Task: estimate the PBE0-D3(BJ)//ωB97X-D3(BJ) result for gaseous PH2F (name: fluorophosphine) (remark: not checked against measurements).
Answer: adiabatic ionization energy 9.85 eV

Q: What does ωB97M-V//ωB97X-D3(BJ) give for gaseous InF2(NCMe) (name: (acetonitrile)difluoroindium) (remark: not checked against measurements)?
A: The adiabatic ionization energy is 7.11 eV.

Q: What does r²SCAN-D4//ωB97X-D3(BJ) give for gaseous CH3 (name: methyl radical)?
A: The adiabatic ionization energy is 10.15 eV.

Q: What does ωB97M-V//ωB97X-D3(BJ) give for gaseous CH3CH2CH2CH2CH2CH2 (remark: not checked against measurements)?
A: The adiabatic ionization energy (the cation is rearranged) is 6.76 eV.

Task: estimate the CCSD(T)//ωB97X-D3(BJ) result for gaseous NiI(NH2) (name: amidoiodonickel) (remark: not checked against measurements; a ground state's spin is unsure).
Answer: adiabatic ionization energy (the cation is rearranged) 9.00 eV

Q: What does B2GP-PLYP-D3(BJ)//ωB97X-D3(BJ) give for gaseous YF (name: yttrium monofluoride) (remark: this method's mean absolute error is over its lab check's limit)?
A: The adiabatic ionization energy is 6.58 eV.

Q: What does ωB97M-V//ωB97X-D3(BJ) give for gaseous Te(NHMe) (name: (methylamido)tellurium) (remark: not checked against measurements; a ground state's spin is unsure; spin-contaminated)?
A: The adiabatic ionization energy is 7.78 eV.

Q: What does ωB97M-V//ωB97X-D3(BJ) give for gaseous CoCl2(SMe2) (name: dichloro(dimethyl sulfide)cobalt) (remark: not checked against measurements; a ground state's spin is unsure)?
A: The adiabatic ionization energy is 9.10 eV.